DFT results

Crystal & Symmetry & Case & Theory & Remark & Result \\
\hline
the gas-phase oxidative addition Ru(C2H5)Cp(CO) + HI → RuH(C2H5)CpI(CO) & - & - & PBE0-D3(BJ)//ωB97X-D3(BJ) & the same calculation in ωB97M-V missed its lab check on activation energies & activation enthalpy at 298 K relative to the separated reactants on the singlet surface 14.2 kJ mol⁻¹ \\
gaseous RhF(CO)3 & - & name: tricarbonylfluororhodium & ωB97M-V//ωB97X-D3(BJ) & - & energy of the optimised cation relative to the vertically ionised molecule -0.29 eV; energy of the relaxed anion relative to the anion at the neutral geometry -0.27 eV \\
a shorted capacitor of tetragonal (P4mm) BaTiO3 (001) between Pt(001) electrodes & - & 21 cation planes thick, ending in BaO, fcc Pt strained to fit the film, abrupt single-domain model & r2SCAN+rVV10 & not checked against measurements & bulk-normalized out-of-plane polarization at the film's midplane 110 % \\
gaseous Ru(EtCp)Me⁻ & - & doublet, anion of: (ethylcyclopentadienyl)(methyl)ruthenium & ωB97X-D3(BJ) & a ground state's spin is unsure & shortest distance from the central ruthenium atom to a ligand carbon atom 2.095 Å; longest centre–ligand distance r$_{max}$(Ru–C) 2.329 Å; C-Ru-EtCp angle 143 degrees \\
the gas-phase dissociative ionization e⁻ + SnMe3 → SnMe2 + CH3⁺ + 2 e⁻ & - & - & ωB97M-V//ωB97X-D3(BJ) & not checked against measurements & thermochemical threshold E$_{th}$(0 K) 11.40 eV \\
bare W(110) & - & bis(tert-butylimido)bis(dimethylamido)molybdenum adsorbed on a full inhibitor layer of ethanol (bound by EtOH → C2H5O* + ½ H2; 6.7 per nm²), less one molecule per cell,, 1.48 nm² cell & transition-state theory on optB88-vdW//r2SCAN+rVV10 & not checked against measurements; the reference layer relaxed to a lower form; with estimated vibrations & Arrhenius E$_{a}$ for molecular desorption at 250 °C 0.94 eV; log10 of the rate coefficient for molecular desorption in s⁻¹ at 150 °C 8.5; log10 of the rate coefficient for molecular desorption in s⁻¹ at 250 °C 10.7; log10 of the rate coefficient for molecular desorption in s⁻¹ at 350 °C 12.1 \\
Rh(CH$_{2}$CHCH$_{2}$)(CO)$_{2}$ + O → Rh(CH$_{2}$CHCH$_{2}$)(CO) + CO$_{2}$ reaction with all species adsorbed on Rh(111) & - & - & RPBE//rev-vdW-DF2 & this method puts whole depositions too far uphill & energy of reaction with all species adsorbed separately 0.24 eV \\
perovskite SrHfO3 with 1 Y for Hf and 1 interstitial H in 8 formula units & - & lowest arrangement found, stress-free, space group P1, pseudocubic axes a ≤ b ≤ c & r2SCAN+rVV10 & not checked against measurements & length of lattice vector a 4.076 Å; unit-cell edge length b 4.099 Å; c 4.134 Å; V/f.u. 69.06 Å3; average bond angle at anions shared by neighboring octahedra 155.4 degrees; maximum absolute deviation of the lattice angles α, β, γ from 90° 0.4 degrees \\
elementary step CH$_{2}$N* → HCN* + H* at the Ni/Si-terminated (111) surface of NiSi & - & - & harmonic transition-state theory on rev-vdW-DF2 & this method missed its lab check on barriers & base-10 logarithm of the forward reaction rate constant in s⁻¹ at 200 °C -0.1; base-10 logarithm of the forward reaction rate constant in s⁻¹ at 300 °C 2.3; base-10 logarithm of the forward reaction rate constant in s⁻¹ at 400 °C 3.9; log10 of the reverse reaction rate per site in s⁻¹ at unit coverages and 300 °C 0.7 \\
NH-terminated TiN(111) (a full NH monolayer on the sites of the next N layer) & - & HfCl4 adsorbed, 0.93 nm² supercell, gas pressure 10 Pa & transition-state theory on rev-vdW-DF2//r2SCAN+rVV10 & not checked against measurements & log10(equilibrium coverage) of the molecularly adsorbed species at 250 °C, as a fraction of sites and with reactions neglected -2.0 \\
amorphous 1:1:4 indium-gallium-zinc oxide & - & O atom (neighbours Ga at 1.87 Å (which has 4 O), Zn at 1.89 Å (4 O), Zn at 1.96 Å (3 O); 2.84 Å from the defect) at an O vacancy (charge +1; the missing O was bonded to 1 In and 2 Zn; nearest metals Zn at 1.8 Å, In at 1.9 Å, Zn at 1.9 Å, Zn at 2.9 Å and In at 3.0 Å) & LAK on r2SCAN geometries & not checked against measurements; a learned potential made the glass; this form is never the stable one in HSE06 & A$_{iso}$(¹⁷O) -29.0 MHz; principal value of A(¹⁷O) with the smallest magnitude -17.8 MHz; principal ¹⁷O HFCC (middle in magnitude) -17.9 MHz; principal ¹⁷O HFCC (largest in magnitude) -51.4 MHz \\
amorphous 2:3:1 indium-gallium-zinc oxide & - & Zn atom (bonded to 4 O; 3.73 Å from the defect) at an O vacancy holding one H (charge -1; as H on metal; the missing O was bonded to 1 In and 2 Ga; nearest metals Ga at 1.8 Å, Ga at 1.8 Å, In at 2.1 Å, Ga at 3.6 Å and Ga at 3.6 Å) & LAK on r2SCAN geometries & such values missed their lab check; a learned potential made the glass; it may ionize in a larger cell; metals trap two of the electrons, and in HSE06 such forms are almost never as stable as charge +1 & ⁶⁷Zn C_Q 21.5 MHz \\
CH3OH adsorbed on Al-terminated RuAl(100) & - & - & optB88-vdW//rev-vdW-DF2 & the same calculation in rev-vdW-DF2 missed its lab check & adsorbate binding energy (negative = attractive) -0.80 eV; energy of formation from CH$_{4}$(g), H$_{2}$O(g) and H$_{2}$(g) 0.36 eV \\
near-interfacial As DB site (backed by one In and two Ga) with fluorine added to it in the Al$_{2}$O$_{3}$/In$_{0.5}$Ga$_{0.5}$As(110) heterostructure & - & 1.0 Å into the In$_{0.5}$Ga$_{0.5}$As from interface 2, lower (110) face of In$_{0.5}$Ga$_{0.5}$As against Al$_{2}$O$_{3}$ & hybrid DFT (HSE06) & one site in one model; the passivant doesn't stay bonded at the defect; the defect moves or rebonds away from this site; its depth differs with its charge & total spin magnetic moment (q = -1) 1 μ_B; shortest bond length of the F atom, to Ga, charge state -1 1.906 Å; partial charge of the fluorine atom from intrinsic atomic orbitals, charge state -1 -0.55 e; maximum on-site spin moment from Hirshfeld partitioning, on As, charge state -1 0.62 μ_B \\
gas-phase reaction CH3C(O)OH + Si(OH)3(Si(OH)3) → SiH(OH)3 + Si(OH)3(OC(O)(CH3)) & - & second reactant: a molecular model of an oxygen vacancy, which is an Si-Si bond; surface modeled: silica & ωB97M-V//ωB97X-D3(BJ) & - & Eckart transmission coefficient for the highest-energy transition state at 100 °C 1.1; Eckart transmission coefficient for the highest-energy transition state at 200 °C 1.1; Eckart transmission coefficient for the highest-energy transition state at 300 °C 1; Eckart transmission coefficient for the highest-energy transition state at 400 °C 1 \\
gas-phase reaction Hf(CF3)(OMe)3 → Hf(OMe)3 + CF3 & - & - & ωB97M-V//PBE0-D3(BJ) & not checked against measurements & ΔH$_{diss}$(298 K) of the bond 342.4 kJ mol⁻¹; free energy change ΔG for the reaction at 298 K, 1 bar 280 kJ mol⁻¹; free energy change ΔG for the reaction at 500 K, 1 bar 235 kJ mol⁻¹; free energy change ΔG for the reaction at 700 K, 1 bar 191 kJ mol⁻¹ \\
amorphous In-Zn oxide (In:Zn = 1:3) & - & In atom (with a share of the trapped electrons; neighbours O at 2.12, 2.14, 2.23 and 2.27 Å; nearest metal Zn at 2.65 Å; 2.04 Å from the defect) at an O vacancy holding one H (charge -1; as H on metal; the missing O was bonded to 1 In and 3 Zn; nearest metals Zn at 1.5 Å, Zn at 1.8 Å, In at 2.0 Å, Zn at 2.5 Å and Zn at 3.1 Å) & HSE06 ΔSCF on r2SCAN geometries & not checked against measurements; a learned potential made the glass; it may ionize in a larger cell; metals trap two of the electrons, and in HSE06 such forms are almost never as stable as charge +1; without the cell's charged background, about 0.2 eV higher per unit of positive charge & In 3d core-level binding energy shift relative to the In average in the defect-free film -0.12 eV \\
SiCl4 adsorbed on hydroxylated MgO(111), with 13.1 bridging OH per nm² & - & non-dissociative adsorption, θ = 1.09 nm⁻² & r2SCAN+rVV10 & a bond of the surface opens & total Bader charge summed over the adsorbate atoms, net of nuclear charge 0.00 e; vacuum energy level shift on adsorption 3.04 eV \\
β-Ga2O3 & C2/m & Zr on Ga's site, octahedral Ga site, charge +1, no free-carrier scattering, 1e20 defects/cm³, axes b < c < a & HSE06 (partly with r2SCAN force constants) + T-matrix and Boltzmann transport & the same calculation in r2SCAN missed its lab check on dopants that give free carriers; the defect's scattering is probably a little low & lattice thermal conductivity along the a axis at room temperature 11.2 W/(m K); κ$_{ph}$ (∥ b, T = 300 K) 17.7 W/(m K); lattice thermal conductivity perpendicular to the ab plane at room temperature 14.8 W/(m K) \\
Si dangling bond back-bonded to three C atoms near the SiO$_{2}$/4H-SiC(11-20) interface & - & d = 0.8 Å into 4H-SiC from interface 2 & hybrid DFT (HSE06) & one site in one model; this method missed its lab check & one third of the trace of the 29Si hyperfine tensor A, atom with the most spin, charge state 0 -577.9 MHz \\
SiH$_{3}$SiHSiH$_{3}$(a) → SiH$_{3}$SiH(a) + SiH$_{3}$(a) on the Si-terminated (111) surface of TiSi$_{2}$ with the C54 structure & - & - & r2SCAN+rVV10//rev-vdW-DF2 & not checked against measurements & energy of reaction with all species adsorbed separately -0.21 eV \\
the reaction CHC* → C2* + H* on Ru(0001) precovered with 11.8 F per nm² & - & 1.02 nm² cell & harmonic transition-state theory on r2SCAN+rVV10//rev-vdW-DF2 & the same calculation in rev-vdW-DF2 missed its lab check on clean surfaces' barriers; the layer rearranges into a higher form than its reference, and a lower one may exist & base-10 logarithm of the forward reaction rate constant in s⁻¹ at 200 °C -5.6; base-10 logarithm of the forward reaction rate constant in s⁻¹ at 300 °C -2.3; base-10 logarithm of the forward reaction rate constant in s⁻¹ at 400 °C 0.0; log10 of the reverse reaction rate per site in s⁻¹ at unit coverages and 300 °C 9.8 \\
isolated neutral Cl–Hf diatomic system & - & lowest electronic state found, relative to the separated-atom limit & scalar-relativistic MP2 & not checked against measurements & pair potential V(r) at r = 0.9 Å 202.5 eV \\
Ga single atom on free-standing graphene with a V_C defect whose 3 nearest-neighbour atoms are substituted by N & - & adatom at its binding site & r2SCAN+rVV10 & - & Bader charge of Ga 0.68 e; μ_Ga (Hirshfeld) 0.00 μ_B; total spin magnetic moment 0 μ_B; shortest Ga–N interatomic distance 2.11 Å \\